Calculated properties

Crystal & Space group & Case & Method & Remark & Result \\
\hline
monoclinic hafnium(IV) oxide (100) & P2$_{1}$/c & 5.0 Å thick & sX-LDA & - & valence band maximum below the vacuum level 8.71 eV \\
GaFeMo & P$\bar{6}$2m & - & LDA & doubtful: the average over energy may be far from the value at the Fermi level itself, and can even change the other way & N(E) within ~0.4 eV of E$_{F}$ 0.574 states/eV per atom \\
AlGa$_{2}$Mg$_{3}$ & - & (010) film, thickness ≈ 7 Å, indexed as {001} in the underlying tetragonal cell, Cd substituted for the outermost Mg & HSE06 & - & computed band-gap energy 0.00 eV \\
NiRu$_{2}$Mo & P4/mmm & Co substitutional on Ru, substituted fraction x = 1/16 & PBEsol & - & substitutional energy 0.07 eV \\
FeNi$_{3}$ & Cm & neutral C at an interstitial site, supercell of 32 atoms, under nickel-rich conditions & LDA & doubtful: it includes the strain energy of another functional's geometry & formation enthalpy 0.26 eV \\
Cu$_{2}$CoTi & P4/mmm & - & PBEsol+DMFT & - & max. long-lived d moment (PM state) 0.312 μ_B; largest instantaneous d-shell moment m$_{inst}$ 1.654 μ_B; quasiparticle mass renormalisation 1.226 \\
NaO$_{3}$ (sodium ozonide) & Imm2 & (010) surface plane, 13.5 Å thick & vdW-DF & - & N(E) within ~0.2 eV of E$_{F}$ 0.361 states/eV per atom \\
Zr$_{4}$CSb$_{2}$As & P$\bar{3}$m1 & - & HSE12s & - & computed band-gap energy 0.00 eV \\
TiHfSe$_{3}$Te & P2$_{1}$/m & neutral Se interstitial, periodic cell with 24 atoms & r2SCAN & - & N(E) within ~0.4 eV of E$_{F}$ 0.287 states/eV per atom \\
Zn$_{3}$PtSc$_{3}$Si$_{2}$ (10$\bar{1}$0) & P$\bar{6}$2m & 22.5 Å thick & r²SCAN+SOC & - & N(E) within ~0.2 eV of E$_{F}$ 0.353 states/eV per atom \\
TiNb3C2N2 & R3m & Se substituting for C (next to 3 Nb and 3 Ti), 1 in 8 & PBEsol & doubtful & substitutional energy 2.44 eV \\
Mo2STe3 & Pmn21 & sheet, 1 layer & HSE06 & doubtful: it includes the strain energy of another functional's geometry & enthalpy of formation -0.46 eV per atom \\
Sn$_{3}$Pd$_{2}$Cu$_{6}$ & C2/m & - & HSE06 & - & enthalpy of formation -0.21 eV per atom \\
Ni$_{3}$PtFe$_{4}$ (11$\bar{2}$0) & R3m & 6.4 Å thick & r2SCAN & - & electron work function 4.21 eV \\
Ga$_{3}$Ni$_{4}$Mg & R$\bar{3}$m & Al substitutional on Ga (8-fold site), substituted fraction x = 1/12 & optPBE-vdW & - & substitutional energy -0.59 eV \\
InSe3 & P1 & sheet, 2 layers & HSE06+D3 & - & computed E$_{g}$^dir 1.659 eV \\